DFT results

## Ca6Tl5 in Immm
r²SCAN+rVV10 results
formation energy from the elements: -0.48 eV atom⁻¹

## Ca2Ir2Cu in C2/c
r2SCAN meta-GGA results
formation energy from the elements: -0.33 eV atom⁻¹